Computed values

(101)-oriented α-cristobalite SiO<sub>2</sub> with 4.9 single surface silanol groups per square nanometer, etch step (*O)3Si(SH) + HF(g) + H2O(g) → (*O)2SiF(SH) + *OH + H2O(g) (HF breaking the Si-O back bond, with H2O as the proton's relay), 1.63 nm² surface cell / r²SCAN+rVV10 (remark: not checked against measurements; a better way to the gas may need less) / desorption energy E<sub>des</sub> of the volatile product: 0.55 eV